{"compound": "β-gallium oxide", "space_group": "C2/m", "system": "Ni interstitial (Niᵢ), charge +2, 2 unpaired electrons", "method": "r2SCAN", "separation between nickel and its 6th closest neighboring oxygen atom [Å]": 2.23, "k_stretch(Ni–O) for the 6th nearest O [eV/Å²]": 0.1, "nearest-neighbor Ni–Ga distance [Å]": 2.37, "Ni–Ga stretching force constant for the nearest Ga atom [eV/Å²]": 7.5, "interatomic distance r_Ni–Ga (2nd nearest Ga) [Å]": 2.52, "bond-stretching force constant between nickel and its 2nd closest gallium atom [eV/Å²]": 4.9}